## O-site vacancy in 5:1 In:La amorphous oxide (cation atomic ratio), mean across sites
HISS + transition-state theory with r2SCAN prefactors results
remark: a learned potential made the glass; not checked against measurements; leaves out hops that are too fast for the theory, which lowers the mean
log10 of the lowest-barrier hop's rate per second (charge +2, the vacancy moves, at 100 °C): 7.3
log10 of the lowest-barrier hop's rate per second (charge +2, the vacancy moves, at 250 °C): 8.9

## interstitial oxygen in amorphous gallium zinc oxide (Ga:Zn = 1:5), mean across sites
r2SCAN + transition-state theory results
remark: a learned potential made the glass; not checked against measurements; it may sooner change its charge at some sites; a lower hop is often missed
log10 of the lowest-barrier hop's rate per second (charge -2, the spare oxide ion moves on, at 100 °C): 3.7
log10 of the lowest-barrier hop's rate per second (charge -2, the spare oxide ion moves on, at 250 °C): 6.4
log10 of the lowest-barrier hop's rate per second (charge -2, the spare oxide ion moves on, at 400 °C): 8.0

## O interstitial in amorphous In-Ga-Zn-O (In:Ga:Zn = 5:1:3), mean across sites
r2SCAN + transition-state theory results
remark: a learned potential made the glass; not checked against measurements; it may sooner change its charge at most sites; a lower hop is often missed
log10 of the lowest-barrier hop's rate per second (charge 0, the O-O bond passes to another pair of O, at 100 °C): -0.7
log10 of the lowest-barrier hop's rate per second (charge 0, the O-O bond passes to another pair of O, at 250 °C): 3.2
log10 of the lowest-barrier hop's rate per second (charge 0, the O-O bond passes to another pair of O, at 400 °C): 5.4

## interstitial N2 in a-InGaZnO with In:Ga:Zn = 10:1:1, sites beside voids, averaged
HISS + transition-state theory with r2SCAN prefactors results
remark: a learned potential made the glass; not checked against measurements; a lower hop is often missed; one hop doesn't show how mobile it is
log10 of the lowest-barrier hop's rate per second (charge 0, N2 moves to another place, at 100 °C): -4.9
log10 of the lowest-barrier hop's rate per second (charge 0, N2 moves to another place, at 250 °C): 0.1
log10 of the lowest-barrier hop's rate per second (charge 0, N2 moves to another place, at 400 °C): 2.9

## O interstitial in amorphous In-Ga-Zn-O (In:Ga:Zn = 4:2:3), mean across sites
HISS + transition-state theory with r2SCAN prefactors results
remark: a learned potential made the glass; not checked against measurements; it may sooner change its charge at most sites; a lower hop is often missed
log10 of the lowest-barrier hop's rate per second (charge 0, the O-O bond passes to another pair of O, at 100 °C): -9.7
log10 of the lowest-barrier hop's rate per second (charge 0, the O-O bond passes to another pair of O, at 250 °C): -3.2
log10 of the lowest-barrier hop's rate per second (charge 0, the O-O bond passes to another pair of O, at 400 °C): 0.4

## interstitial oxygen in amorphous gallium zinc oxide (Ga:Zn = 1:2), mean across sites
HISS + transition-state theory with r2SCAN prefactors results
remark: a learned potential made the glass; not checked against measurements; it may sooner change its charge at most sites; a lower hop is often missed
log10 of the lowest-barrier hop's rate per second (charge 0, the O-O bond passes to another pair of O, at 100 °C): -11.7
log10 of the lowest-barrier hop's rate per second (charge 0, the O-O bond passes to another pair of O, at 250 °C): -4.6
log10 of the lowest-barrier hop's rate per second (charge 0, the O-O bond passes to another pair of O, at 400 °C): -0.6

## interstitial oxygen in amorphous indium gallium oxide (In:Ga = 1:5), mean across sites
HSE06 (relaxed in HSE06) + transition-state theory with r2SCAN prefactors results
remark: a learned potential made the glass; not checked against measurements; a lower hop is often missed
log10 of the lowest-barrier hop's rate per second (charge -2, the spare oxide ion moves on, at 100 °C): 1.4
log10 of the lowest-barrier hop's rate per second (charge -2, the spare oxide ion moves on, at 250 °C): 4.8
log10 of the lowest-barrier hop's rate per second (charge -2, the spare oxide ion moves on, at 400 °C): 6.7

## interstitial fluorine in amorphous indium zinc oxide (In:Zn = 1:3), mean across sites
HISS + transition-state theory with r2SCAN prefactors results
remark: a learned potential made the glass; not checked against measurements; a lower hop is often missed; one hop doesn't show how mobile it is
log10 of the lowest-barrier hop's rate per second (charge -1, F moves to another place, at 100 °C): 1.8
log10 of the lowest-barrier hop's rate per second (charge -1, F moves to another place, at 250 °C): 5.0
log10 of the lowest-barrier hop's rate per second (charge -1, F moves to another place, at 400 °C): 6.7